Q: What does SevenNet-0 (machine-learned potential) give for Ce1 Cu5 La1 Ni5 in Amm2?
A: The modulus of rigidity (Hill average) is 38.53 GPa, the VRH Young's modulus is 104.6 GPa, the ω<sub>max</sub>(Γ) of the simulation cell is 282.2 cm^-1 and the alloy formation enthalpy from the Amm2 parent compounds La<sub>2</sub>Ni<sub>5</sub>Cu<sub>5</sub> and Ce<sub>2</sub>Ni<sub>5</sub>Cu<sub>5</sub> is 1.061 meV atom⁻¹.

Q: What does MACE-MPA-0 (machine-learned potential) give for LiNbO3-type LiTaO<sub>3</sub>?
A: The modulus of rigidity (Hill average) is 83.36 GPa, the VRH Young's modulus is 202.3 GPa, the second-order elastic constant C<sub>11</sub> is 217.6 GPa, the second-order elastic constant C<sub>12</sub> is 48.08 GPa, the second-order elastic constant C<sub>13</sub> is 73.44 GPa and the second-order elastic constant C<sub>33</sub> is 239.8 GPa.
When it is measured, the shear modulus is 92.02 GPa (trigonal, 298 K, Hill average of measured adiabatic single-crystal elastic constants), the Young's modulus is 200 GPa (approximate value), the C11 is 229.8 GPa (single crystal, 298 K, constant electric field), the C12 is 47 GPa (trigonal, single crystal, constant electric field), the C13 is 80 GPa (trigonal, single crystal, 293 K, ultrasonic) and the C33 is 282.7 GPa (trigonal, single crystal, 293 K, ultrasonic).

Task: estimate the PET-OMat-S (machine-learned potential) result for Cd6 In6 Mg1 Zn3 in P1.
Answer: modulus of rigidity (Hill average) 8.06 GPa, VRH Young's modulus 22.64 GPa, ω<sub>max</sub>(Γ) of the simulation cell 221.4 cm^-1, Hill-averaged Poisson ratio 0.404, longitudinal wave speed c<sub>L</sub> in a polycrystal 2.670 km s⁻¹ and shear sound speed (polycrystalline) 1.073 km s⁻¹

Task: estimate the MACE-MPA-0 (machine-learned potential) result for O6 Pb2 Sn1 Ti1 in I4mm.
Answer: modulus of rigidity (Hill average) 17.57 GPa, VRH Young's modulus 48.95 GPa, second-order elastic constant C<sub>11</sub> 204.4 GPa, second-order elastic constant C<sub>12</sub> 48.55 GPa, second-order elastic constant C<sub>13</sub> 47.46 GPa and second-order elastic constant C<sub>33</sub> 74.02 GPa